First-principles data

Boltzmann equation in PET-MAD, on a structure that the potential relaxed and DFT didn't, with Ga's mass set to 50.9 predicts that GaIn3O6 (Ia-3) (temperature: 300, mass of: Ga, mass: 50.9) has a κ_C/(κ_P + κ_C) at T = 300 K (MLIP-based phonon BTE, mass substitution on one element) of 12.24 %, a four-phonon scattering fraction for heat-carrying phonons at 300 K (BTE, MLIP, one element's mass changed) of 2.8 %, a Λ_50 at 300 K (phonon BTE, MLIP, mass of one element changed) of 73.5 nm, a κ_lat(300 K) along the a axis from the BTE with MLIP force constants and mass substitution on one element of 7.63 W m⁻¹ K⁻¹, a κ_ph,b (300 K, BTE with an ML potential, modified mass for one atomic species) of 7.63 W m⁻¹ K⁻¹ and a lattice thermal conductivity along the c axis at 300 K (BTE, machine-learning potential) with the atomic mass of one element changed of 7.63 W m⁻¹ K⁻¹. Boltzmann equation in PET-MAD, on a structure that the potential relaxed and DFT didn't, with Sn's mass set to 47.9 gives SnC2O6 (Pa-3) (temperature: 300, mass of: Sn, mass: 47.9) a κ_C/(κ_P + κ_C) at T = 300 K (MLIP-based phonon BTE, mass substitution on one element) of 24.00 %, a four-phonon scattering fraction for heat-carrying phonons at 300 K (BTE, MLIP, one element's mass changed) of 34.0 %, a Λ_50 at 300 K (phonon BTE, MLIP, mass of one element changed) of 7.4 nm, a κ_lat(300 K) along the a axis from the BTE with MLIP force constants and mass substitution on one element of 2.12 W m⁻¹ K⁻¹, a κ_ph,b (300 K, BTE with an ML potential, modified mass for one atomic species) of 2.12 W m⁻¹ K⁻¹ and a lattice thermal conductivity along the c axis at 300 K (BTE, machine-learning potential) with the atomic mass of one element changed of 2.12 W m⁻¹ K⁻¹. Boltzmann equation in PET-OMat, on a structure that the potential relaxed and DFT didn't, with Li's mass set to 63.5 predicts that LiMnVO4 (Cmcm) (temperature: 300, mass of: Li, mass: 63.5) has a κ_C/(κ_P + κ_C) at T = 300 K (MLIP-based phonon BTE, mass substitution on one element) of 14.60 %, a four-phonon scattering fraction for heat-carrying phonons at 300 K (BTE, MLIP, one element's mass changed) of 12.8 %, a Λ_50 at 300 K (phonon BTE, MLIP, mass of one element changed) of 13.4 nm, a κ_lat(300 K) along the a axis from the BTE with MLIP force constants and mass substitution on one element of 2.08 W m⁻¹ K⁻¹, a κ_ph,b (300 K, BTE with an ML potential, modified mass for one atomic species) of 3.01 W m⁻¹ K⁻¹ and a lattice thermal conductivity along the c axis at 300 K (BTE, machine-learning potential) with the atomic mass of one element changed of 3.24 W m⁻¹ K⁻¹. Boltzmann equation in PET-MAD, on a structure that the potential relaxed and DFT didn't, with Ga's mass set to 26.2 predicts that MgGa2SiN4 (Pmn21) (temperature: 300, mass of: Ga, mass: 26.2) has a κ_C/(κ_P + κ_C) at T = 300 K (MLIP-based phonon BTE, mass substitution on one element) of 0.27 %, a four-phonon scattering fraction for heat-carrying phonons at 300 K (BTE, MLIP, one element's mass changed) of 1.9 %, a Λ_50 at 300 K (phonon BTE, MLIP, mass of one element changed) of 260.0 nm, a κ_lat(300 K) along the a axis from the BTE with MLIP force constants and mass substitution on one element of 97.25 W m⁻¹ K⁻¹, a κ_ph,b (300 K, BTE with an ML potential, modified mass for one atomic species) of 96.66 W m⁻¹ K⁻¹ and a lattice thermal conductivity along the c axis at 300 K (BTE, machine-learning potential) with the atomic mass of one element changed of 96.53 W m⁻¹ K⁻¹. Boltzmann equation in PET-MAD, on a structure that the potential relaxed and DFT didn't, with Zn's mass set to 112.4 gives Cd4ZnTe5 (I-4) (temperature: 300, mass of: Zn, mass: 112.4) a κ_C/(κ_P + κ_C) at T = 300 K (MLIP-based phonon BTE, mass substitution on one element) of 2.61 %, a four-phonon scattering fraction for heat-carrying phonons at 300 K (BTE, MLIP, one element's mass changed) of 27.0 %, a Λ_50 at 300 K (phonon BTE, MLIP, mass of one element changed) of 177.0 nm, a κ_lat(300 K) along the a axis from the BTE with MLIP force constants and mass substitution on one element of 5.19 W m⁻¹ K⁻¹, a κ_ph,b (300 K, BTE with an ML potential, modified mass for one atomic species) of 5.19 W m⁻¹ K⁻¹ and a lattice thermal conductivity along the c axis at 300 K (BTE, machine-learning potential) with the atomic mass of one element changed of 4.79 W m⁻¹ K⁻¹.